{"formula": "bare rutile GeO2(110)", "case": "ordered monolayer of the phosphonic acid C6H7O3P (R-PO(OH)2 → RPO3H* + H*, R = phenyl, H* on a surface anion), 3.74 molecules per nm², 2 per cell", "xc": "rev-vdW-DF2", "remark": "this kind of calculation missed its lab check; sensitive to the slab's thickness; such changes were mostly too negative; a proton has passed between the heads, so the equation gives their average form", "WF shift vs. uncoated substrate (flat-band vacuum-level step) [eV]": -2.68}
{"formula": "pristine Ru(0001)", "case": "ordered monolayer of the alkyne C12H5F17 (R-C≡CH → RCC* + ½ H2, R = 1H,1H,2H,2H-perfluorodecyl), 3.17 molecules/nm², 2 per cell", "xc": "rev-vdW-DF2", "remark": "this kind of calculation missed its lab check; such changes were mostly too negative", "work function shift ΔΦ on coating [eV]": 0.32}
{"formula": "pristine Al(111)", "case": "ordered monolayer of the phosphonic acid C11H26NO3P (R-PO(OH)2 → RPO3H* + ½ H2, R = 11-aminoundecyl), 4.84 molecules/nm², 1 per cell", "xc": "optB88-vdW on rev-vdW-DF2 geometries", "remark": "this kind of calculation missed its lab check; such changes were mostly too negative; noisy by about 0.05 eV; a thicker slab binds a little more weakly", "work function shift ΔΦ on coating [eV]": -2.16}
{"formula": "adsorbate-free hexagonal-phase La2O3(0001)", "case": "ordered monolayer of the sulfonic acid C6H6O3S (R-SO3H → RSO3* + H*, R = phenyl, H* on a surface anion), 3.74 molecules/nm², 2 per cell", "xc": "r2SCAN+rVV10 on rev-vdW-DF2 geometries", "remark": "this kind of calculation missed its lab check; such changes were mostly too negative; includes a rearrangement of the surface", "WF shift vs. uncoated substrate (flat-band vacuum-level step) [eV]": -0.97}
{"formula": "bare Ir(111)", "case": "ordered monolayer of the phosphonic acid C11H26NO3P (R-PO(OH)2 → RPO3H* + ½ H2, R = 11-aminoundecyl), 4.49 molecules per nm², 2 per cell", "xc": "rev-vdW-DF2", "remark": "this kind of calculation missed its lab check; such changes were mostly too negative", "work function shift ΔΦ on coating [eV]": -2.56}
{"formula": "clean (-111) surface of monoclinic ZrO2", "case": "ordered monolayer of C6H6O (R-OH → RO* + H*, R = phenyl, H* on a surface anion), 2.25 molecules/nm², 1 per cell", "xc": "BEEF-vdW on rev-vdW-DF2 geometries", "remark": "this kind of calculation missed its lab check; such changes were mostly too negative", "WF shift vs. uncoated substrate (flat-band vacuum-level step) [eV]": -0.44}
{"formula": "clean wurtzite ZnO(10-10)", "case": "ordered monolayer of the thiol C2H6S (R-SH → RS* + H*, R = ethyl, H* on a surface anion), 2.98 molecules/nm², 1 per cell", "xc": "optB88-vdW on rev-vdW-DF2 geometries", "remark": "this kind of calculation missed its lab check; such changes were mostly too negative", "WF shift vs. uncoated substrate (flat-band vacuum-level step) [eV]": -1.12}
{"formula": "unmodified NiAl (110) surface", "case": "ordered monolayer of the thiol C12H23F3S (R-SH → RS* + ½ H2, R = 12,12,12-trifluorododecyl), 3.46 molecules/nm², 2 per cell", "xc": "rev-vdW-DF2", "remark": "this kind of calculation missed its lab check; such changes were mostly too negative", "work function shift ΔΦ on coating [eV]": 0.34}
{"formula": "Si(110), with one H on each top Si atom", "case": "ordered monolayer of the alkene C6H12 (Si-H* + R-CH=CH2 → Si-CH2CH2R*, R = butyl), 4.79 molecules per nm², 2 per cell", "xc": "r2SCAN+rVV10 on rev-vdW-DF2 geometries", "remark": "this kind of calculation missed its lab check; such changes were mostly too negative", "WF shift vs. uncoated substrate (flat-band vacuum-level step) [eV]": -0.70}
{"formula": "bare CoSi2(111), ending in a Si-Co-Si trilayer", "case": "ordered monolayer of the carboxylic acid C11H5F17O2 (R-COOH → RCOO* + ½ H2, R = 1H,1H,2H,2H-perfluorodecyl), 3.28 molecules/nm², 2 per cell", "xc": "r2SCAN+rVV10 on rev-vdW-DF2 geometries", "remark": "this kind of calculation missed its lab check; such changes were mostly too negative", "work function shift ΔΦ on coating [eV]": -0.55}
{"formula": "bare tetragonal SrTiO3(001), TiO2-ended", "case": "ordered monolayer of the amine C12H27N (R-NH2 → RNH2*, R = dodecyl), 3.3 molecules per nm², 1 per cell", "xc": "BEEF-vdW on rev-vdW-DF2 geometries", "remark": "this kind of calculation missed its lab check; such changes were mostly too negative", "WF shift vs. uncoated substrate (flat-band vacuum-level step) [eV]": -2.25}
{"formula": "bare Cu(100)", "case": "ordered monolayer of the phosphonic acid C6H6F9O3P (R-PO(OH)2 → RPO3H* + ½ H2, R = 1H,1H,2H,2H-perfluorohexyl), 2.63 molecules per nm², 1 per cell", "xc": "BEEF-vdW on rev-vdW-DF2 geometries", "remark": "this kind of calculation missed its lab check; such changes were mostly too negative", "work function shift ΔΦ on coating [eV]": -0.53}